Calculated properties

crystal, system, method, remark, interstitial N energy relative to the most stable N site there [eV]
N diffusion along the coincidence interface of Ir(111) with N-terminated WC-type TaN(0001), "commensurate 16:13 interface supercell, rotated 13.9°, TaN strained 2.7%/2.7%", DFT-r2SCAN, this method missed its lab check; an idealized interface; some host atoms leave their sites in the lowest form, 0.00